[PET-OMat-S (machine-learned potential)] Ga4N2PAs in P3m1, trigonal: volume per atom = 16.6 Å³/atom
[DFT (PBEsol)] Pt2RhTi3 in P4/mmm, tetragonal: heat of formation = -0.86 eV per atom
[DFT (r2SCAN)] Pb2ScLiO6 in R3, rhombohedral, -0.8% uniaxial strain along [11-20]: strain energy per atom = 0.372 meV/atom, uniaxial stress (+ tensile, − compressive) = -1.173 GPa
[DFT (PBEsol)] Ge5SSe2Te2 in R3m, rhombohedral, +1% biaxial strain in the (0001) plane: strain energy per atom = 1.611 meV/atom, direction-averaged in-plane stress σ_ip (positive for tension) = 1.088 GPa